Task: estimate the r²SCAN result for antimony at the Σ13 (510)[001] symmetric tilt boundary of body-centered cubic Mo (Mo substitutional site, 1.6 Å off the boundary plane, 1 solute/0.76 nm²) (remark: this method missed its lab check).
Answer: impurity segregation energy with respect to the substitutional position in bulk Mo (negative = attractive) -0.37 eV